Calculated properties

## α-Al2O3 (R-3c), Ge on Al's site next to interstitial H, charge -1, spin 1/2, about C3 symmetry, nucleus: Al with 6 O at 1.90 to 1.93 Å, 2.99 Å from the atom with the most spin
r2SCAN on HSE06 geometries results
remark: the isotropic part lacks core polarization
²⁷Al isotropic hyperfine coupling constant: -4.25 MHz
axial part b of the aluminum-27 hyperfine interaction (A∥ = A_iso + 2b): 0.71 MHz